Calculated properties

formula, space group, case, theory, remark, substitutional energy [eV]
In4Al2NP5, Pm, "Sn substituting for P (site 4 of 5), 1 in 10", r2SCAN meta-GGA, doubtful, 2.34